DFT (r2SCAN) run on CuGePS (R3m), +2.25% shear strain between [1-100] and [11-20] finished: density of states within about 0.2 eV of the Fermi energy = 0.046 states/eV per atom, strain-induced change in total energy = 1.313 meV per atom, shear stress component = 0.990 GPa
HSE12s run on BaLaGa4 (P6/mmm, no. 191) finished: density of states within about 0.2 eV of the Fermi energy = 0.321 states/eV per atom
hybrid DFT (HSE06) run on HfNbC2 (R-3m, no. 166), biaxial ε_∥ = +3%, (11-20) plane (remark: doubtful: the average over energy may be far from the value at the Fermi level itself, and can even change the other way) finished: density of states within about 0.2 eV of the Fermi energy = 0.286 states/eV per atom
DFT-LDA run on ZnHfSb (P4/nmm, no. 129) finished: density of states within about 0.2 eV of the Fermi energy = 0.389 states/eV per atom
LDA (VWN) run on Zr3PdZn2 (P4/mmm) finished: density of states within about 0.2 eV of the Fermi energy = 0.799 states/eV per atom
DFT (PBEsol) run on Ti2MoAl (Ama2, no. 40) finished: density of states within about 0.2 eV of the Fermi energy = 1.417 states/eV per atom, G_VRH = 37.23 GPa, isotropic Young's modulus in the Voigt–Reuss–Hill (VRH) scheme = 103.2 GPa, Poisson's ratio from the Hill-averaged bulk and shear moduli = 0.386, longitudinal wave velocity of the polycrystalline aggregate = 5.872 km s⁻¹, shear sound speed (polycrystalline) = 2.529 km s⁻¹
hybrid DFT (HSE06) run on Fe5Al4Si (P4/mmm, no. 123), under biaxial strain of +3% in the (110) plane, other dimensions fixed (remark: doubtful: the cell isn't fully relaxed) finished: density of states within about 0.2 eV of the Fermi energy = 0.241 states/eV per atom, spin polarization near the Fermi level = -27.54 %, largest local spin magnetic moment μ_spin = 2.814 μ_B, strain-induced change in total energy = 57.16 meV per atom, average in-plane stress (σ_xx + σ_yy)/2 (tensile > 0) = 5.353 GPa
LDA (VWN) run on CaLaPd (I4mm, no. 107) finished: density of states within about 0.2 eV of the Fermi energy = 1.198 states/eV per atom, Fermi-surface average of v_F = 2.789 10⁵ m/s
DFT (PBEsol) run on Ba2ZnIn (Fm-3m) finished: density of states within about 0.2 eV of the Fermi energy = 0.711 states/eV per atom, Fermi-surface average of v_F = 5.066 10⁵ m/s
DFT (PBEsol) run on SrZn2P (I-4m2, no. 119), lattice fixed to that of SrAu2P finished: density of states within about 0.2 eV of the Fermi energy = 0.381 states/eV per atom, Fermi-surface average of v_F = 5.445 10⁵ m/s, isotropically averaged Drude plasma energy = 3.889 eV, Drude plasma frequency for light polarized in the basal plane = 4.197 eV, c-axis unscreened plasma energy = 3.184 eV, ρ_0λ averaged over transport directions = 19.69 10⁻¹⁶ Ω m²
hybrid DFT (HSE06) run on Cu2CdPbSe2Te2 (Fmm2), at 2 GPa finished: density of states within about 0.2 eV of the Fermi energy = 0.045 states/eV per atom
DFT (PBEsol) run on LiZrSe2 (P-3m1), +1.5% uniaxial strain along [0001], other dimensions held finished: density of states within about 0.2 eV of the Fermi energy = 0.392 states/eV per atom, Fermi-surface average of v_F = 5.339 10⁵ m/s, strain-induced change in total energy = 1.211 meV per atom, applied uniaxial stress (σ > 0 for tension) = 1.330 GPa
vdW-DF-C09 run on BaAu2Ga2 (I4/mmm, no. 139), uniaxial strain ∥ [001]: +2.25% finished: density of states within about 0.2 eV of the Fermi energy = 0.580 states/eV per atom
HISS run on Zr2Ti2GeSi (P4mm, no. 99), under biaxial strain of +2% in the (001) plane, other dimensions fixed finished: density of states within about 0.2 eV of the Fermi energy = 0.561 states/eV per atom, strain-induced change in total energy = 12.81 meV per atom, average in-plane stress (σ_xx + σ_yy)/2 (tensile > 0) = 5.939 GPa
HSEsol run on Nb7V (I4/mmm, no. 139) finished: density of states within about 0.2 eV of the Fermi energy = 1.206 states/eV per atom
DFT (PBEsol) run on Sc2HfIr2 (P-3m1, no. 164) finished: density of states within about 0.2 eV of the Fermi energy = 0.588 states/eV per atom, G_VRH = 57.17 GPa, isotropic Young's modulus in the Voigt–Reuss–Hill (VRH) scheme = 151.6 GPa, c11 = 227.5 GPa, c12 = 111.3 GPa, c13 = 113.0 GPa
AM05 run on HfTaNi6 (P-6m2, no. 187) finished: density of states within about 0.2 eV of the Fermi energy = 0.459 states/eV per atom
DFT (r2SCAN) run on V2GeSn (Pmm2, no. 25) finished: density of states within about 0.2 eV of the Fermi energy = 0.767 states/eV per atom
HISS run on Pd3Ag (I4/mmm, no. 139) finished: density of states within about 0.2 eV of the Fermi energy = 0.597 states/eV per atom, Fermi-surface average of v_F = 5.072 10⁵ m/s
r2SCAN+rVV10 run on VTiSn2C4 (P3m1, no. 156), lattice fixed to that of HfTiSn2C4 finished: density of states within about 0.2 eV of the Fermi energy = 0.372 states/eV per atom
MS-B86bl run on ZrTi2Pd (P4/mmm, no. 123) finished: density of states within about 0.2 eV of the Fermi energy = 0.979 states/eV per atom, Fermi-surface average of v_F = 2.778 10⁵ m/s
SCAN run on MnO (P63mc) (remark: not the ground state) finished: density of states within about 0.2 eV of the Fermi energy = 0.054 states/eV per atom, spin polarization near the Fermi level = 100 %, largest local spin magnetic moment μ_spin = 4.505 μ_B; vs measured: MnO (Fm-3m): ordered moment = 4.58 μB (for Mn)
r2SCAN+SOC run on Sn2InN (R-3m, no. 166) finished: density of states within about 0.2 eV of the Fermi energy = 0.299 states/eV per atom, Fermi-surface average of v_F = 10.77 10⁵ m/s
HSE03 run on Hf2TiNbN4 (P2/m, no. 10) finished: density of states within about 0.2 eV of the Fermi energy = 0.335 states/eV per atom
DFT (PBEsol) run on YTi3 (Cmcm, no. 63) finished: density of states within about 0.2 eV of the Fermi energy = 1.020 states/eV per atom, G_VRH = 39.00 GPa, isotropic Young's modulus in the Voigt–Reuss–Hill (VRH) scheme = 101.6 GPa, Poisson's ratio from the Hill-averaged bulk and shear moduli = 0.302, longitudinal wave velocity of the polycrystalline aggregate = 5.291 km s⁻¹, shear sound speed (polycrystalline) = 2.817 km s⁻¹
DFT (PBEsol) run on La2Co2PbSi (P4mm, no. 99) finished: density of states within about 0.2 eV of the Fermi energy = 0.665 states/eV per atom, spin polarization near the Fermi level = 16.76 %, G_VRH = 26.09 GPa, isotropic Young's modulus in the Voigt–Reuss–Hill (VRH) scheme = 69.14 GPa, c11 = 121.1 GPa, c12 = 42.69 GPa
r2SCAN+rVV10 run on titanium disulfide (P4_2/mnm, no. 136) finished: density of states within about 0.2 eV of the Fermi energy = 0.081 states/eV per atom
HSEsol run on AgCuHgPbTe4 (I-4, no. 82) finished: density of states within about 0.2 eV of the Fermi energy = 0.078 states/eV per atom
DFT (r2SCAN) run on ZrMo3CN3 (Amm2), on the lattice of ZrNb3CN3 finished: density of states within about 0.2 eV of the Fermi energy = 0.607 states/eV per atom
BLYP run on ZrPtCu2 (P4/mmm, no. 123) finished: density of states within about 0.2 eV of the Fermi energy = 1.157 states/eV per atom
hybrid DFT (HSE06) run on PtGaAgZn (P4mm, no. 99) finished: density of states within about 0.2 eV of the Fermi energy = 0.280 states/eV per atom, c11 = 173.0 GPa, c12 = 26.73 GPa, c13 = 69.83 GPa, c33 = 108.4 GPa, c44 = -19.47 GPa
rev-vdW-DF2 run on SrIr2As2 (I4/mmm, no. 139) finished: density of states within about 0.2 eV of the Fermi energy = 0.422 states/eV per atom, G_VRH = 18.80 GPa, isotropic Young's modulus in the Voigt–Reuss–Hill (VRH) scheme = 52.96 GPa, c11 = 187.6 GPa, c12 = 90.19 GPa, c13 = 63.58 GPa